Computed values

α-cristobalite SiO2(101) with 4.9 single silanols per nm², gain peak (mostly the O-H stretch of OH bonded to Si) in the infrared difference spectrum (after less before, reacting groups only, field normal to the surface, 20 cm-1 line width) of the step O-HfBr3* + H → O-HfBr2* + HBr (earlier: HfBr4 binds at O-H and loses Br as HBr), 1.6 nm² cell by r2SCAN+rVV10 (remark: such values missed their lab check in r2SCAN+rVV10; the product may have lower forms) → ω<sub>harm</sub> 3817 cm^-1
alpha-Al2O3 (R-3c), C on Al's site next to La on Al's site, charge +1, C1 symmetry, local vibrational mode: the 3rd highest of 3, mostly of atoms other than the defect's C by RPBE at r2SCAN's lattice (remark: its lab check passed, but had no case like this) → harmonic vibrational wavenumber 1038 cm^-1
Si(100)-(2×1)-H phase with all dimers doubly occupied as H–Si–Si–H, band of the Hf-O stretch of O bonded to C and Hf (one mode per cell) at the reacting site after the step Si-H* + Hf(MeCp)2Me(OMe) → Si-Hf(MeCp)2(OMe)* + CH4, 1.2 nm² cell by r2SCAN+rVV10 (remark: the product may have lower forms) → ω<sub>harm</sub> 484 cm^-1, harmonic band position after H → D exchange 459 cm^-1
amorphous InGaZnO<sub>4</sub> with 6.9 OH/nm², band of the symmetric C-H stretch of CH3 bonded to Al (2 modes per cell) at the reacting site after the step O-H* + AlMe3 → O-AlMe2* + CH4, 1.2 nm² cell by rev-vdW-DF2 (remark: such values missed their lab check in r2SCAN+rVV10; one small patch, and a learned potential made the glass; the product may have lower forms) → intensity-weighted ⟨ν̃_harm⟩ 2902 cm^-1
amorphous HfO<sub>2</sub> with 6.7 OH/nm², band of the bend of OH bonded to two Hf (mixed with the antisymmetric Hf-O stretch of OH bonded to two Hf; the 5th highest in wavenumber of 6 such; 3 modes per cell) at the reacting site before the step O-H* + O-HfCl3* → (O)2HfCl2* + HCl (earlier: HfCl4 binds at O-H and loses Cl as HCl), 1.2 nm² cell by PBEsol (remark: such values missed their lab check in r2SCAN+rVV10; one small patch, and a learned potential made the glass) → intensity-weighted ⟨ν̃_harm⟩ 608 cm^-1
uncovered (0001) face of ruthenium, band of the symmetric Ru-O stretch of O bonded to three Ru (the higher in wavenumber of 2 such; one mode per cell) at the reacting site after the step RuO4 → RuO3* + O*, 1.0 nm² cell by r2SCAN+rVV10 (remark: such values missed their lab check in r2SCAN+rVV10; the product may have lower forms) → ω<sub>harm</sub> 570 cm^-1
bare Mo(110), band of the antisymmetric deformation of CH3 bonded to N (the higher in wavenumber of 2 such; 2 modes per cell) at the reacting site before the step NMe2* → NMe* + CH3* (earlier: NMe2 is adsorbed alone), 1.1 nm² cell by PBEsol (remark: such values missed their lab check in r2SCAN+rVV10) → intensity-weighted ⟨ν̃_harm⟩ 1409 cm^-1
uncovered (111) face of iridium, band of the bend of SiH bonded to Cl and two Ir (the higher in wavenumber of 2 such; one mode per cell) at the reacting site before the step SiH2Cl* → SiH2* + Cl* (earlier: SiH2Cl2 dissociates at its bond to Cl), 1.0 nm² cell by PBEsol (remark: such values missed their lab check in r2SCAN+rVV10; one H had left the Si atom beforehand, which the equation doesn't show) → ω<sub>harm</sub> 703 cm^-1
β-Si3N4(0001) with 6.0 NH2 and 6.0 NH per nm², band of the free N-H stretch of hydrogen-bonded NH2 bonded to Hf and Si (one mode per cell) at the reacting site after the step N-HfCl2(NH2)* + NH3 → N-HfCl(NH2)2* + HCl (earlier: HfCl4 binds at N-H and loses Cl as HCl, then NH3 replaces the grafted group's Cl with NH2, releasing HCl), 1.5 nm² cell by PBEsol (remark: such values missed their lab check in r2SCAN+rVV10; the product may have lower forms) → ω<sub>harm</sub> 3370 cm^-1
cubic scandium sesquioxide, nitrogen substituting for oxygen, charge +4, C1 symmetry, local vibrational mode: the 2nd highest of 2, an asymmetric O-N-O stretch by RPBE at r2SCAN's lattice (remark: its lab check passed, but had no case like this) → harmonic vibrational wavenumber 922 cm^-1
4H-SiC(0001) with 1 ML of OH atop the surface Si atoms, band of the bend of OH bonded to Si (the lower in wavenumber of 2 such; 10 modes per cell) at the reacting site before the step O-H* + HfCl4 → O-HfCl3* + HCl, 1.0 nm² cell by rev-vdW-DF2 (remark: an idealized termination) → intensity-weighted ⟨ν̃_harm⟩ 988 cm^-1
zincblende SiGe (F-43m, cubic), phosphorus substituting for germanium paired with a silicon-site vacancy, an ordered alloy, charge -1, C3v symmetry, local vibrational mode: the only one, 2-fold degenerate by r2SCAN (remark: the ground state's spin is unsure; another spin is lower in r2SCAN) → harmonic vibrational wavenumber 436 cm^-1, harmonic vibrational frequency (64-site supercell, single k-point) 436 cm^-1